First-principles data

Within r2SCAN molecular dynamics, the recoil ejection of CuO from the surface of (111) surface of copper, initially bare, with 1.5 oxygen atoms added per square nanometer (7.744 eV outward recoil normal to the surface applied to all of CuO including shared ligands, one trajectory, 9 Cu-Cu and 2 O-Cu bonds to the surface, Cu 1.09 Å below the highest atom, A = 0.66 nm², T = 0 K) is found to have a CuO center-of-mass kinetic energy along the surface normal at 13.43 fs of 6.64 eV, a CuO center-of-mass kinetic energy along the surface normal at 26.17 fs of 5.18 eV, a CuO center-of-mass kinetic energy along the surface normal at 41.91 fs of 3.48 eV, a CuO center-of-mass kinetic energy along the surface normal at 61.77 fs of 2.11 eV, a CuO center-of-mass kinetic energy along the surface normal at 81.8 fs of 3.08 eV and a CuO center-of-mass kinetic energy along the surface normal at 100.89 fs of 1.89 eV.